Computed values

- (021)-oriented ZrPd₂Pt surface in No. 63: r²SCAN surface energy σ 1.98 J/m^2
- (211)-oriented Ba₂BiScO₆ surface in No. 225: r²SCAN surface energy σ 1.18 J/m^2
- Hf₂SnO₅ in No. 14: r²SCAN enthalpy of formation -3.17 eV atom⁻¹
- Ca3FeAlSi3O12 in Ia-3: r2SCAN+U net spin moment 0.00 μB per atom
- PtGaSe in No. 198: r2SCAN+rVV10 net spin moment 0.00 μB per atom
- Ti4Pd20AgAu11In4 in P2/m: r²SCAN volume 16.1 Å³/atom
- RbCrO₂ in No. 194: r²SCAN D_calc 5.43 g/cm3, cohesive energy of the solid 4.50 eV atom⁻¹
- CuGa₂O₂(PO₄) in No. 5, (201)-oriented surface: r²SCAN (remark: may be polar) surface energy σ 0.92 J/m^2
- ScSbSi₂S₆ in No. 146: r2SCAN+rVV10 D_calc 3.10 g/cm3, formation energy ΔE_cp relative to the most competing phases 108 meV/atom, cohesive energy of the solid 4.42 eV atom⁻¹
- (100)-oriented NaBaSnSbO₆ surface in No. 216: r²SCAN (remark: may be polar) surface energy σ 1.20 J/m^2
- (100)-oriented Mg₁₁Zn₄TiS₁₆ surface in No. 42: r²SCAN surface energy σ 0.48 J/m^2
- HgCd₃O₄ in No. 121: r²SCAN enthalpy of formation -0.93 eV atom⁻¹
- NaReN₂ in No. 194: HSE06 calculated E_g (direct) 2.65 eV, calculated E_g^SOC 0.69 eV
- Zn₂AlO₃F in No. 76: r²SCAN shear modulus G 63 GPa, E-modulus 167 GPa
- (112)-oriented Ir₃PdSi₂ surface in No. 115: r²SCAN surface energy σ 2.12 J/m^2
- NiPd in No. 166: r²SCAN D_calc 10.56 g/cm3, formation energy ΔE_cp relative to the most competing phases 66 meV/atom, cohesive energy of the solid 4.33 eV atom⁻¹, D(E_F) 1.15 per eV per atom
- (VO)₂(SO₄)₂·H₂O in No. 2: r2SCAN+U+rVV10 D_calc 2.79 g/cm3, formation energy ΔE_cp relative to the most competing phases 31 meV/atom
- strontium metaborate in No. 60: r²SCAN shear modulus G 39 GPa, E-modulus 100 GPa
- In₂GaTe₃ in No. 164: r2SCAN+rVV10 volume 34.0 Å³/atom
- Sc2GeSe4 in Fd-3m: r2SCAN+rVV10 D_calc 4.46 g/cm3, formation energy ΔE_cp relative to the most competing phases 88 meV/atom, cohesive energy of the solid 4.72 eV atom⁻¹
- Ba4Ta2S9 in P2/c: r²SCAN enthalpy of formation -1.91 eV atom⁻¹
- FeTi₃TaO₁₀ in No. 74: r2SCAN+U calculated VBM–CBM gap 0.76 eV
- NaTaMoO₆ in No. 15: HSE06 volume 14.3 Å³/atom
- Cu₂CdGe₃S₈ in No. 1: r²SCAN D_calc 4.01 g/cm3, formation energy ΔE_cp relative to the most competing phases 49 meV/atom, cohesive energy of the solid 3.56 eV atom⁻¹